Crystal	Symmetry	System	Theory	Remark	Substitution energy [eV]
hexagonal Hf5CuPb3	#193	indium dopant on a lead site, 1 of 12 replaced	PET-MAD-S 1.6 (machine-learned potential)	-	-0.2
rhombohedral Ti4Co3	#148	niobium dopant on a titanium site (next to 7 Co and 7 Ti), 1 of 16 replaced	BEEF-vdW	doubtful: it includes the strain energy of another functional's geometry	0.6
Ag2GaBSe4	I-4	Al substituting for Ga, 1 in 4	PBEsol+D3(BJ)	doubtful: it includes the strain energy of another functional's geometry	-0.5
Al8Si	I4/mmm	Tl substituting for Al (next to 10 Al and 2 Si), 1 in 64	r²SCAN+SOC	doubtful: it includes the strain energy of another functional's geometry	1.6